wurtzite AlN [P63mc], Ag on Al's site, charge +1, spin 3/2, about C3v symmetry by r²SCAN on HSE06 geometries => net unpaired spin on all silver atoms combined 0.58 electrons, net unpaired spin on all aluminum atoms combined 0.04 electrons, net unpaired spin on all nitrogen atoms combined 2.37 electrons
wurtzite GaN, Ag in an interstitial position, q = +2, S = 1/2, approximate Cs symmetry by DD-PBE0 on HSE06 geometries => net unpaired spin on all silver atoms combined 0.12 electrons, net unpaired spin on all gallium atoms combined -0.01 electrons, net unpaired spin on all nitrogen atoms combined 0.89 electrons